Computed values

AlCl3 adsorbed on zinc-blende ZnS(110), with one H2S for each top Zn, a third of them split into SH and H, coverage 0.82 per nm², intact by r²SCAN+rVV10 (remark: not checked against measurements; counts from the monomer, though the vapour can be largely dimers) -> adsorption energy (negative if bound) -1.61 eV
ionizing electron–(CF3)2CHOH collision yielding a rearranged CF3CHCF3 cation, neutral OH and 2 free electrons in the gas phase, parent molecule: hexafluoroisopropanol by B2GP-PLYP-D3(BJ)//ωB97X-D3(BJ) (remark: this method's mean absolute error is over its lab check's limit) -> thermochemical threshold energy at 0 K 13.34 eV
180° polarization domain wall on (21-30) in wurtzite-structure ZnO, IDB* wall with one kink per 2.5 unit cells, moving by kink propagation, +3% biaxial strain in the basal plane by LDA on r²SCAN+rVV10 geometries (remark: not checked against measurements) -> wall energy 169.2 mJ/m², barrier for the whole wall to move one step 59.4 mJ/m²
the aqueous cleavage of the Si-O bond of Si(CH3)(OH)2-OSiH3 (a cluster model of a low-k organosilicate) by HCl, 3 further explicit waters, etchant at 1 mol/L, its parts already together, associative path by PBE0-D3(BJ)/SMD//B3LYP-D4 (remark: this method missed its lab check; in ωB97M-V/SMD it lies below a neighboring minimum, so is no barrier from that side) -> Gibbs energy of the second transition state relative to the separated reactants (Si-O breaks, 25 °C) 87.9 kJ/mol